Simulation summary

* ferroelectric orthorhombic HfO2, V_O center, on the O site with 4 Hf neighbours at a mean 2.18 Å, net spin 1 μB at charge -1 and 0 μB at charge -2: DD-r²SCAN (remark: such values missed their lab check) vertical emission energy for radiative capture of an electron by the defect in charge state -1 0.11 eV, vertical excitation energy from the defect level to the CBM, initial charge state -2 1.68 eV, vertical optical emission energy, defect to valence band, charge -2 before capture 5.20 eV, vertical hole photoionization energy of the defect in charge state -1 6.76 eV